Calculated properties

DFT-r2SCAN gives Ta<sub>2</sub>PtAl [No. 71] a N(E<sub>F</sub>) of 0.56 per eV per atom.

r²SCAN+rVV10 predicts that CsAg<sub>2</sub>VSe<sub>4</sub> [No. 40] has an average volume of cesium atoms by Bader partitioning of 38.5 Å3, an average volume of silver atoms by Bader partitioning of 22.6 Å3, an average volume of vanadium atoms by Bader partitioning of 10.6 Å3 and an average volume of selenium atoms by Bader partitioning of 34.6 Å3.

r²SCAN+rVV10 predicts that C3H3O3N2Br [P21/m] has a n(C 2p) per atom summed over filled states of 2.5, an occupied C 2p band centre relative to the VBM of -5.68 eV, a n(H 1s) per atom summed over filled states of 0.7, an occupied H 1s band centre relative to the VBM of -5.22 eV, a n(O 2p) per atom summed over filled states of 4.2 and an occupied O 2p band centre relative to the VBM of -4.74 eV.

DFT-r2SCAN predicts that Hf<sub>3</sub>Mn<sub>3</sub>Ge<sub>2</sub>Si [No. 189] has a reflectivity at 450 nm of 43 %, a reflectivity at 550 nm of 52 %, a reflectivity at 633 nm of 52 % and a reflectivity at 650 nm of 54 %.